First-principles data

WOCl₄ precursor or reactant on a fluorinated α-Al₂O₃(0001) surface with 15.3 bridging fluorine atoms per nm², 0.73 intact molecules per nm² by ωB97M-V//r2SCAN+rVV10 (remark: not checked against measurements) -> E_ads (negative for stable adsorption) -0.51 eV
molybdenite (MoS₂) [P6₃/mmc], nitrogen–hydrogen defect pair (N_S–Hᵢ), 2H polytype, at the measured lattice, charge 0, atom: Mo with 1 N at 2.09 Å and 5 S at 2.40 to 2.41 Å, 2.1 Å from the defect by HSE06 ΔSCF on r2SCAN geometries (remark: such values missed their lab check, which had only other elements) -> Mo 3d binding energy shift with respect to the pristine bulk 0.08 eV